{"formula": "F-43m BN(110) on R-3 MgPdF6(01-12)", "xc": "r2SCAN+rVV10", "interface separation energy [J m⁻²]": 0.841, "smallest cross-interface atomic separation [Å]": 1.43, "interfacial dipole energy [eV]": -0.464}
{"formula": "Pb(111)/N-ended antiperovskite-structured Ti3AlN(001) interface", "xc": "r2SCAN+rVV10", "work of interfacial separation per unit area [J m⁻²]": 1.47, "W_adh (upper limit 2 × metal surface energy) [J m⁻²]": 0.931, "θc [deg]": 0, "interfacial spacing d [Å]": 2.34}
{"formula": "cubic BaO(100)/orthorhombic GdScO3(001) interface", "xc": "r2SCAN+rVV10", "interface separation energy [J m⁻²]": 0.922, "smallest cross-interface atomic separation [Å]": 2.12, "interfacial dipole energy [eV]": -1.91}
{"formula": "cubic KBr(100)/cubic Si(110) interface, coincidence cell 3", "xc": "r2SCAN+rVV10", "interface separation energy [J m⁻²]": 0.223, "smallest cross-interface atomic separation [Å]": 2.42, "interfacial dipole energy [eV]": -1.25}
{"formula": "tetragonal HfO2(001)/cubic VFeSb(100) interface", "xc": "r2SCAN+rVV10", "interface separation energy [J m⁻²]": 1.34, "smallest cross-interface atomic separation [Å]": 1.86, "interfacial dipole energy [eV]": 0.491}
{"formula": "orthorhombic Fe3C(010)/trigonal BaMg2As2(0001) interface", "xc": "r2SCAN+rVV10", "remark": "this method failed a lab check: work of separation", "interface separation energy [J m⁻²]": 1.28}
{"formula": "hexagonal Pd2Si(0001)/cubic TbZn(111) interface, coincidence cell 2", "xc": "r2SCAN+rVV10", "interface separation energy [J m⁻²]": 3.40, "smallest cross-interface atomic separation [Å]": 2.40, "Φ(Pd2Si) − Φ(TbZn) [eV]": 2.11}
{"formula": "Pnma Pt2Ge3(100) on Fm-3m Cu(100)", "xc": "r2SCAN+rVV10", "interface separation energy [J m⁻²]": 2.53, "smallest cross-interface atomic separation [Å]": 2.41, "Φ(Pt2Ge3) − Φ(Cu) [eV]": -0.00596}
{"formula": "tetragonal Ba2ZnN2(001)/cubic Si(110) interface, coincidence cell 2", "xc": "r2SCAN+rVV10", "interface separation energy [J m⁻²]": 0.909, "smallest cross-interface atomic separation [Å]": 3.46, "interfacial dipole energy [eV]": -3.07}
{"formula": "tetragonal ZrO2(001)/cubic Li3NbO4(100) interface", "xc": "r2SCAN+rVV10", "interface separation energy [J m⁻²]": 1.03, "smallest cross-interface atomic separation [Å]": 1.88, "interfacial dipole energy [eV]": 1.92}
{"formula": "cubic C(100)/cubic LiCl(100) interface", "xc": "r2SCAN+rVV10", "interface separation energy [J m⁻²]": 0.488, "smallest cross-interface atomic separation [Å]": 2.67, "interfacial dipole energy [eV]": 0.0621}
{"formula": "I4/m Nb5Se4(110) on I4/m Ti5Se4(110)", "xc": "r2SCAN+rVV10", "interface separation energy [J m⁻²]": 1.78, "smallest cross-interface atomic separation [Å]": 2.53, "Φ(Nb5Se4) − Φ(Ti5Se4) [eV]": 0.0544}
{"formula": "Fm-3m ZrN(100) on Pm-3m ZrRu(100)", "xc": "r2SCAN+rVV10", "interface separation energy [J m⁻²]": 5.08, "smallest cross-interface atomic separation [Å]": 2.10, "Φ(ZrN) − Φ(ZrRu) [eV]": -1.92}
{"formula": "I4mm BaSrTi2O6(110) [perovskite (100)] on Fm-3m CaS(100)", "xc": "r2SCAN+rVV10", "interface separation energy [J m⁻²]": 1.75, "smallest cross-interface atomic separation [Å]": 2.43, "interfacial dipole energy [eV]": 0.0696}
{"formula": "hexagonal Hf5Si3(10-10)/cubic Cu(110) interface, coincidence cell 3", "xc": "r2SCAN+rVV10", "interface separation energy [J m⁻²]": 3.57, "smallest cross-interface atomic separation [Å]": 2.49, "Φ(Hf5Si3) − Φ(Cu) [eV]": -0.442}
{"formula": "Fm-3m Pt(111) on R-3m Sr3V2O8(0001)", "xc": "r2SCAN+rVV10", "remark": "this method failed a lab check: work of separation", "interface separation energy [J m⁻²]": 0.752}
{"formula": "C2/m NbSb2(20-1) on Cmcm NbB(111)", "xc": "r2SCAN+rVV10", "interface separation energy [J m⁻²]": 2.39, "smallest cross-interface atomic separation [Å]": 2.39, "Φ(NbSb2) − Φ(NbB) [eV]": 0.571}
{"formula": "tetragonal RuO2(100)/cubic Cu(100) interface, coincidence cell 4", "xc": "r2SCAN+rVV10", "interface separation energy [J m⁻²]": 1.96, "smallest cross-interface atomic separation [Å]": 1.94, "Φ(RuO2) − Φ(Cu) [eV]": 1.17}
{"formula": "rhombohedral MgAl2Se4(0001)/cubic Cu2O(111) interface", "xc": "r2SCAN+rVV10", "interface separation energy [J m⁻²]": 0.631, "smallest cross-interface atomic separation [Å]": 1.83, "interfacial dipole energy [eV]": -0.792}
{"formula": "rhombohedral PtCoO2(0001)/cubic V3Ge(100) interface", "xc": "r2SCAN+rVV10", "interface separation energy [J m⁻²]": 6.31, "smallest cross-interface atomic separation [Å]": 2.49, "Φ(PtCoO2) − Φ(V3Ge) [eV]": 1.07}
{"formula": "orthorhombic Si2CN4(100)/orthorhombic MgNb2O6(010) interface", "xc": "r2SCAN+rVV10", "interface separation energy [J m⁻²]": 1.79, "smallest cross-interface atomic separation [Å]": 1.64, "interfacial dipole energy [eV]": 0.586}
{"formula": "trigonal Li2CeP2(0001)/InSe(0001) [P-6m2] interface", "xc": "r2SCAN+rVV10", "interface separation energy [J m⁻²]": 0.397, "smallest cross-interface atomic separation [Å]": 2.64, "interfacial dipole energy [eV]": -0.754}
{"formula": "monoclinic Y2SiO5(10-1)/trigonal ThCu2P2(0001) interface", "xc": "r2SCAN+rVV10", "interface separation energy [J m⁻²]": 0.672, "smallest cross-interface atomic separation [Å]": 2.04, "interfacial dipole energy [eV]": -0.0190}
{"formula": "tetragonal Fe2B(211)/cubic Cu(110) interface, coincidence cell 3", "xc": "r2SCAN+rVV10", "interface separation energy [J m⁻²]": 3.38, "smallest cross-interface atomic separation [Å]": 2.08, "Φ(Fe2B) − Φ(Cu) [eV]": 0.170}
{"formula": "cubic Ag(100)/cubic Ca3PN(100) interface, coincidence cell 2", "xc": "r2SCAN+rVV10", "remark": "this method failed a lab check: work of separation", "interface separation energy [J m⁻²]": 1.10}
{"formula": "Cmcm BaPd(010) on Fm-3m K2S(110), fit 3", "xc": "r2SCAN+rVV10", "remark": "this method failed a lab check: work of separation", "interface separation energy [J m⁻²]": 0.385}
{"formula": "tetragonal ZnF2(100)/orthorhombic CaSnO3(001) interface", "xc": "r2SCAN+rVV10", "interface separation energy [J m⁻²]": 2.16, "smallest cross-interface atomic separation [Å]": 1.88, "interfacial dipole energy [eV]": 1.45}
{"formula": "two-layer LiClO2 slab", "xc": "r2SCAN+rVV10", "separation work [J m⁻²]": 0.286, "ks [GPa/nm]": 31.4, "interlayer gap measured between outermost atom centers [Å]": 1.29}
{"formula": "hexagonal LiO(11-20)/cubic Cu3VSe4(110) interface", "xc": "r2SCAN+rVV10", "interface separation energy [J m⁻²]": 0.854, "smallest cross-interface atomic separation [Å]": 1.91, "interfacial dipole energy [eV]": -0.998}
{"formula": "cubic ZnS(110)/cubic PbS(110) interface", "xc": "r2SCAN+rVV10", "interface separation energy [J m⁻²]": 0.393, "smallest cross-interface atomic separation [Å]": 2.35, "interfacial dipole energy [eV]": 1.10}
{"formula": "P63mc BeO(11-20) on F-43m ScPtSb(110)", "xc": "r2SCAN+rVV10", "interface separation energy [J m⁻²]": 0.535, "smallest cross-interface atomic separation [Å]": 2.41, "interfacial dipole energy [eV]": -0.595}
{"formula": "cubic Yb(111)/cubic Cu(111) interface, coincidence cell 2", "xc": "r2SCAN+rVV10", "interface separation energy [J m⁻²]": 2.56, "smallest cross-interface atomic separation [Å]": 2.65, "Φ(Yb) − Φ(Cu) [eV]": -2.10}